Q: What does GGA-PBEsol give for Cd$_2$Sn$_4$S$_3$Se$_3$ (space group P2/m, No. 10)?
A: The E$_{form}$ is -0.45 eV per atom.

Task: estimate the GGA-PBE result for neutral C at an interstitial site in rock-salt hafnium mononitride (space group Fm-3m, No. 225) (supercell size: 32 atoms, chemical potential limit: Hf-rich) (remark: doubtful).
Answer: formation energy E$_f$ 4.17 eV